zircon (ZrSiO4), Al incorporated on the Si sublattice / HSE06 / distance from the Al atom to its nearest neighbour, O (charge +1): 1.68 Å / displacement of the Al atom from the lattice site (charge +1): 0.22 Å
AlN(10-10), with one OH on each top Al and one H on each top N, Cl atom (bonded to Al; accepting an H bond from O; one of 3 alike) of intact adsorbed AlCl3, coverage 1.08 per nm² / r2SCAN ΔSCF on r2SCAN+rVV10 geometries (remark: not checked against measurements; the surface is metastable, as it has a lower form; a bond of the surface opens) / core-level Cl 2p3/2 binding-energy shift (relative to Cl bonded to Al in gaseous AlCl3): -2.84 eV / initial-state part of the Cl 2p3/2 shift (relative to Cl bonded to Al in gaseous AlCl3): -1.77 eV / final-state (screening) part of the Cl 2p3/2 shift (relative to Cl bonded to Al in gaseous AlCl3): -1.07 eV
wurtzite GaN, Sc incorporated on the Ga sublattice next to a N self-interstitial, charge +2, spin 1/2, about Cs symmetry, nucleus: Ga with 4 N at 1.89 to 2.04 Å, 2.04 Å from the atom with the most spin, mean of 2 alike / HSE06 / quadrupole coupling eQVzz/h of ⁶⁹Ga: 68.7 MHz / field-gradient asymmetry η: 0.10 / net spin on the atom (in its Voronoi cell): 0.034 electrons / net s spin on the atom (in its PAW sphere): 0.002 electrons / net p spin on the atom (in its PAW sphere): 0.028 electrons / net d spin on the atom (in its PAW sphere): 0.009 electrons
C on Si's site with added F near the interface of nitrided SiO2 on the polar faces of 4H-SiC, 5.8 Å into the 4H-SiC from interface 1 (4H-SiC Si face (0001), SiO2 nitrided) / HISS (remark: one site in one model; a metastable level in HSE06; the same calculation in HSE06 missed its lab check) / transition level above valence band of 4H-SiC (+1/0): 2.29 eV / transition level above valence band of 4H-SiC (0/-1): 2.03 eV
zinc-blende GaAs (F-43m), As on Ga's site next to B on Ga's site, charge +2, Cs symmetry, local vibrational mode: the highest of 3 / HSE06 at r2SCAN's lattice / harmonic wavenumber (64-site cell, one k-point): 552 cm-1
tetragonal TiO2 (0 0 1) surface (I4_1/amd), anatase structure, 19.2 Å slab, relaxed in the 1×1 cell, cut between atomic planes 1.58 Å apart, with O outermost on both sides, for the outermost O atom / r2SCAN / outward displacement from the bulk site: 0.09 Å / lateral displacement from the bulk site: 0.19 Å / Bader charge: -1.09 e / shortest O-Ti distance: 1.737 Å
YAG (Y3Al5O12), Rh incorporated on the Al sublattice, 16a site, CN = 6 (O), d_avg = 1.92 Å / HSE06 / highest stable charge: 2 e / lowest stable charge: -2 e
m-ZrO2, Mg incorporated on the Zr sublattice next to Ti incorporated on the Zr sublattice, charge -1, spin 1/2, about C1 symmetry, nucleus: O with 2 Zr at 2.01 to 2.04 Å and 1 Mg at 2.10 Å, 2.71 Å from the atom with the most spin / DD-PBE0 on HSE06 geometries (remark: this charge is never the stable one) / isotropic ¹⁷O hyperfine coupling a: -6.88 MHz / axial ¹⁷O hyperfine coupling b (A∥ = a + 2b): -7.70 MHz / quadrupole coupling eQVzz/h of ¹⁷O: 1.12 MHz / net spin on the atom (in its Voronoi cell): 0.044 electrons